DFT results

## Lu3O24Y13 (C2)
r2SCAN with spin–orbit coupling results
valence spin splitting: 35 meV
conduction spin splitting: 0.00 meV

## aluminium niobate (C2/m)
r2SCAN with spin–orbit coupling results
valence spin splitting: 0.00 meV
valence spin splitting coefficient α: 0.00 eV Å
conduction spin splitting: 0.00 meV
conduction spin splitting coefficient α: 0.00 eV Å

## C18H4N2O4 (P2_1/c)
r2SCAN with spin–orbit coupling results
valence spin splitting: 0.00 meV
valence spin splitting coefficient α: 0.00 eV Å
conduction spin splitting: 0.00 meV
conduction spin splitting coefficient α: 0.00 eV Å

## Na3NpO4(OH)2·2H2O (P2_1/c)
r2SCAN with spin–orbit coupling results
valence spin splitting: 0.00 meV
valence spin splitting coefficient α: 0.00 eV Å
conduction spin splitting: 0.00 meV
conduction spin splitting coefficient α: 0.00 eV Å

## Ba3Bi2PtSr (Immm)
r2SCAN with spin–orbit coupling results
valence spin splitting: 0.00 meV
valence spin splitting coefficient α: 0.00 eV Å
conduction spin splitting: 0.00 meV
conduction spin splitting coefficient α: 0.00 eV Å

## Br6CsPb2Tl (R3)
r2SCAN with spin–orbit coupling results
valence spin splitting: 30 meV
valence spin splitting coefficient α: 0.56 eV Å
conduction spin splitting: 130 meV
conduction spin splitting coefficient α: 1.4 eV Å

## C12H18Br2N2O2 (P-1)
r2SCAN with spin–orbit coupling results
valence spin splitting: 0.00 meV
valence spin splitting coefficient α: 0.00 eV Å
conduction spin splitting: 0.00 meV
conduction spin splitting coefficient α: 0.00 eV Å

## Ac2GeI2 (P-3m1)
r2SCAN with spin–orbit coupling results
valence spin splitting: 0.00 meV
valence spin splitting coefficient α: 0.00 eV Å
conduction spin splitting: 0.00 meV
conduction spin splitting coefficient α: 0.00 eV Å

## NaBi3O4I2 (Amm2)
r2SCAN with spin–orbit coupling results
valence spin splitting: 6 meV
conduction spin splitting: 370 meV
conduction spin splitting coefficient α: 2.1 eV Å

## C2H6AlF4N5 (Fdd2)
r2SCAN with spin–orbit coupling results
valence spin splitting: 0.00 meV
conduction spin splitting: 0.00 meV

## C16H9ClO4 (P-1)
r2SCAN with spin–orbit coupling results
valence spin splitting: 0.00 meV
valence spin splitting coefficient α: 0.00 eV Å
conduction spin splitting: 0.00 meV
conduction spin splitting coefficient α: 0.00 eV Å

## Br4K2Pb (Cmmm)
r2SCAN with spin–orbit coupling results
valence spin splitting: 0.00 meV
valence spin splitting coefficient α: 0.00 eV Å
conduction spin splitting: 0.00 meV
conduction spin splitting coefficient α: 0.00 eV Å

## CsMgAlH6 (Imma)
r2SCAN with spin–orbit coupling results
valence spin splitting: 0.00 meV
valence spin splitting coefficient α: 0.00 eV Å
conduction spin splitting: 0.00 meV
conduction spin splitting coefficient α: 0.00 eV Å

## O3PdRa (P6_3/mmc)
r2SCAN with spin–orbit coupling results
valence spin splitting: 0.00 meV
valence spin splitting coefficient α: 0.00 eV Å
conduction spin splitting: 0.00 meV
conduction spin splitting coefficient α: 0.00 eV Å

## Ag2CsPS4 (I222)
r2SCAN with spin–orbit coupling results
valence spin splitting: 0.00 meV
valence spin splitting coefficient α: 0.05 eV Å
conduction spin splitting: 0.00 meV

## C12H4F6 (C2/c)
r2SCAN with spin–orbit coupling results
valence spin splitting: 0.00 meV
valence spin splitting coefficient α: 0.00 eV Å
conduction spin splitting: 0.00 meV
conduction spin splitting coefficient α: 0.00 eV Å